bare (110) face of tungsten, inhibitor layer of 3-hexyne (bound by hexyne → C6H9* + ½ H2), 1.48 nm² of surface per supercell | RPBE//r2SCAN+rVV10 (remark: r2SCAN+rVV10 missed its lab check on layers' densities and losses) | differential adsorption reaction energy per molecule, 0 → 0.7 molecules/nm² (negative = exothermic): -2.27 eV | differential adsorption reaction energy per molecule, 0.7 → 1.3 molecules/nm² (negative = exothermic): -2.22 eV | differential adsorption reaction energy per molecule, 1.3 → 2 molecules/nm² (negative = exothermic): -1.87 eV | differential adsorption reaction energy per molecule, 2 → 2.7 molecules/nm² (negative = exothermic): -1.81 eV | differential adsorption reaction energy per molecule, 2.7 → 3.4 molecules/nm² (negative = exothermic): 0.29 eV | differential adsorption reaction energy per molecule, 3.4 → 4 molecules/nm² (negative = exothermic): 2.81 eV
bare (100) face of copper, inhibitor layer of aniline (bound by aniline → C6H6N* + ½ H2), 1.01 nm² of surface per supercell | RPBE//r2SCAN+rVV10 (remark: r2SCAN+rVV10 missed its lab check on layers' densities and losses) | differential adsorption reaction energy per molecule, 0 → 1 molecules/nm² (negative = exothermic): 1.09 eV | differential adsorption reaction energy per molecule, 1 → 2 molecules/nm² (negative = exothermic): 1.16 eV | differential adsorption reaction energy per molecule, 2 → 3 molecules/nm² (negative = exothermic): 0.27 eV | differential adsorption reaction energy per molecule, 3 → 3.9 molecules/nm² (negative = exothermic): 0.72 eV | differential adsorption reaction energy per molecule, 3.9 → 4.9 molecules/nm² (negative = exothermic): 2.74 eV
bare TiN(100) surface, inhibitor layer of butyl(dimethylamino)dimethylsilane (bound by SiMe2(nBu)(NMe2) → SiC8H20N* + ½ H2), 1.78 nm² of surface per supercell | rev-vdW-DF2//r2SCAN+rVV10 (remark: r2SCAN+rVV10 missed its lab check on layers' densities and losses; this layer may not form) | differential adsorption reaction energy per molecule, 0 → 0.6 molecules/nm² (negative = exothermic): -0.94 eV | differential adsorption reaction energy per molecule, 0.6 → 1.1 molecules/nm² (negative = exothermic): -1.08 eV | differential adsorption reaction energy per molecule, 1.1 → 1.7 molecules/nm² (negative = exothermic): -0.62 eV | differential adsorption reaction energy per molecule, 1.7 → 2.2 molecules/nm² (negative = exothermic): -0.35 eV
α-cristobalite SiO2(101) at a coverage of 4.9 Cl nm⁻², inhibitor layer of aniline (bound by aniline + Cl* → C6H6N* + HCl), 1.63 nm² of surface per supercell | r2SCAN+rVV10 (remark: this method missed its lab check on layers' densities and losses; this layer may not form) | differential adsorption reaction energy per molecule, 0 → 0.6 molecules/nm² (negative = exothermic): 0.10 eV | differential adsorption reaction energy per molecule, 0.6 → 1.2 molecules/nm² (negative = exothermic): 0.02 eV | differential adsorption reaction energy per molecule, 1.2 → 1.8 molecules/nm² (negative = exothermic): -0.06 eV | differential adsorption reaction energy per molecule, 1.8 → 2.5 molecules/nm² (negative = exothermic): -0.04 eV | differential adsorption reaction energy per molecule, 2.5 → 3.1 molecules/nm² (negative = exothermic): 0.09 eV | differential adsorption reaction energy per molecule, 3.1 → 3.7 molecules/nm² (negative = exothermic): -0.15 eV
(001) face of bare monoclinic WO3, ordered monolayer of the sulfonic acid C4H10O3S (R-SO3H → RSO3* + H*, R = butyl, H* on a surface anion) | r2SCAN+rVV10 on rev-vdW-DF2 geometries (remark: not checked against measurements; a small difference, which magnifies errors; at one density or more, protons moved, so the layer isn't quite the equation's product) | differential reaction energy per molecule from 1.84 to 3.69 molecules/nm² (negative = favorable): -1.6 eV
(-111) face of bare monoclinic HfO2, ordered monolayer of the carboxylic acid C11H5F17O2 (R-COOH → RCOO* + H*, R = 1H,1H,2H,2H-perfluorodecyl, H* on a surface anion) | BEEF-vdW on rev-vdW-DF2 geometries (remark: not checked against measurements; a small difference, which magnifies errors) | differential reaction energy per molecule from 2.29 to 3.44 molecules/nm² (negative = favorable): -2.5 eV
clean (101) facet of anatase-phase TiO2, ordered monolayer of the thiol C18H38S (R-SH → RS* + H*, R = octadecyl, H* on a surface anion) | r2SCAN+rVV10 on rev-vdW-DF2 geometries (remark: not checked against measurements; a small difference, which magnifies errors; at one density or more, protons moved, so the layer isn't quite the equation's product) | differential reaction energy per molecule from 2.58 to 3.45 molecules/nm² (negative = favorable): -2.1 eV
(0001) facet of wurtzite-type ZnO bearing 5.6 bridging hydroxyl (OH) groups per square nanometer, inhibitor layer of (dimethylamino)trimethylsilane (bound by SiMe3(NMe2) + H* → SiC3H9* + C2H7N), 1.44 nm² of surface per supercell | ωB97M-V//r2SCAN+rVV10 (remark: r2SCAN+rVV10 missed its lab check on layers' densities and losses; this layer may not form) | differential adsorption reaction energy per molecule, 0 → 0.7 molecules/nm² (negative = exothermic): -1.05 eV | differential adsorption reaction energy per molecule, 0.7 → 1.4 molecules/nm² (negative = exothermic): -1.11 eV | differential adsorption reaction energy per molecule, 1.4 → 2.1 molecules/nm² (negative = exothermic): -1.20 eV | differential adsorption reaction energy per molecule, 2.1 → 2.8 molecules/nm² (negative = exothermic): -1.29 eV | differential adsorption reaction energy per molecule, 2.8 → 3.5 molecules/nm² (negative = exothermic): 0.48 eV
amorphous Al2O3 with 7.2 OH per nm², inhibitor layer of methanethiol (bound by MeSH + OH* → CH3S* + H2O), 1.11 nm² cell | rev-vdW-DF2//r2SCAN+rVV10 (remark: r2SCAN+rVV10 missed its lab check on layers' densities and losses; one patch of a glass that a learned potential made; the slab has a lower form) | differential adsorption reaction energy per molecule, 0 → 0.9 molecules/nm² (negative = exothermic): 0.21 eV | differential adsorption reaction energy per molecule, 0.9 → 1.8 molecules/nm² (negative = exothermic): 0.23 eV | differential adsorption reaction energy per molecule, 1.8 → 2.7 molecules/nm² (negative = exothermic): 0.14 eV | differential adsorption reaction energy per molecule, 2.7 → 3.6 molecules/nm² (negative = exothermic): 0.32 eV
bare Cu2O(111) surface, ordered monolayer of the thiol C2H6S (R-SH → RS* + H*, R = ethyl, H* on a surface anion) | optB88-vdW on rev-vdW-DF2 geometries (remark: not checked against measurements; a non-stoichiometric surface may be more stable; a small difference, which magnifies errors; at one density or more, the molecules pull a cation off the surface, and may etch it; at one density or more, includes a rearrangement of the surface) | differential reaction energy per molecule from 3.23 to 4.84 molecules/nm² (negative = favorable): -1.9 eV
bare (0001) face of ruthenium, inhibitor layer of C6H6 (bound by C6H6 → C6H6*), 1.57 nm² of surface per supercell | optB88-vdW//r2SCAN+rVV10 (remark: r2SCAN+rVV10 missed its lab check on layers' densities and losses) | differential adsorption reaction energy per molecule, 0 → 0.6 molecules/nm² (negative = exothermic): -2.21 eV | differential adsorption reaction energy per molecule, 0.6 → 1.3 molecules/nm² (negative = exothermic): -1.93 eV | differential adsorption reaction energy per molecule, 1.3 → 1.9 molecules/nm² (negative = exothermic): -1.69 eV | differential adsorption reaction energy per molecule, 1.9 → 2.5 molecules/nm² (negative = exothermic): -1.54 eV
bare (110) face of molybdenum, inhibitor layer of CF3COOH (bound by CF3COOH → C2OF3* + O* + ½ H2), 1.54 nm² of surface per supercell | RPBE//r2SCAN+rVV10 (remark: r2SCAN+rVV10 missed its lab check on layers' densities and losses; the first product reacted further) | differential adsorption reaction energy per molecule, 3.9 → 4.6 molecules/nm² (negative = exothermic): 0.92 eV
model native oxide of Mo: a-MoO3, 4.1 OH nm⁻², inhibitor layer of butylphosphonic acid (bound by BuPO3H2 + OH* → PC4H10O3* + H2O), 1.46 nm² of surface per supercell | ωB97M-V//r2SCAN+rVV10 (remark: r2SCAN+rVV10 missed its lab check on layers' densities and losses; one patch of a glass that a learned potential made; sensitive to the site; some protons have moved) | differential adsorption reaction energy per molecule, 0 → 0.7 molecules/nm² (negative = exothermic): -0.83 eV | differential adsorption reaction energy per molecule, 0.7 → 1.4 molecules/nm² (negative = exothermic): -0.93 eV | differential adsorption reaction energy per molecule, 1.4 → 2 molecules/nm² (negative = exothermic): -1.11 eV | differential adsorption reaction energy per molecule, 2 → 2.7 molecules/nm² (negative = exothermic): -0.11 eV | differential adsorption reaction energy per molecule, 2.7 → 3.4 molecules/nm² (negative = exothermic): -0.97 eV
hydroxylated ZrO2(-111) in the monoclinic phase, with 4.5 bridging OH/nm², inhibitor layer of trimethoxy(propyl)silane (bound by Si(nPr)(OMe)3 + H* → SiC5H13O2* + CH4O), 1.33 nm² of surface per supercell | ωB97M-V//r2SCAN+rVV10 (remark: r2SCAN+rVV10 missed its lab check on layers' densities and losses; sensitive to the site) | differential adsorption reaction energy per molecule, 0 → 0.8 molecules/nm² (negative = exothermic): -1.89 eV | differential adsorption reaction energy per molecule, 0.8 → 1.5 molecules/nm² (negative = exothermic): -1.98 eV | differential adsorption reaction energy per molecule, 1.5 → 2.3 molecules/nm² (negative = exothermic): -2.01 eV | differential adsorption reaction energy per molecule, 2.3 → 3 molecules/nm² (negative = exothermic): 0.22 eV
a-Si3N4 with 4.3 NH2/nm² and 4.3 NH/nm², inhibitor layer of isopropanol (bound by iPrOH → C3H7O* + H*, opening a bond of the surface), 1.16 nm² of surface per supercell | rev-vdW-DF2//r2SCAN+rVV10 (remark: r2SCAN+rVV10 missed its lab check on layers' densities and losses; one more molecule would fit; one patch of a glass that a learned potential made; sensitive to the site; the slab has a lower form; this layer may not form) | differential adsorption reaction energy per molecule, 0.9 → 1.7 molecules/nm² (negative = exothermic): -1.37 eV | differential adsorption reaction energy per molecule, 1.7 → 2.6 molecules/nm² (negative = exothermic): -0.68 eV
H–Si(100)-2×1 (two H per dimer, one on each Si), ordered monolayer of the alkene C12H7F17 (Si-H* + R-CH=CH2 → Si-CH2CH2R*, R = 1H,1H,2H,2H-perfluorodecyl) | r2SCAN+rVV10 on rev-vdW-DF2 geometries (remark: not checked against measurements; a small difference, which magnifies errors) | differential reaction energy per molecule from 2.26 to 3.38 molecules/nm² (negative = favorable): -2.5 eV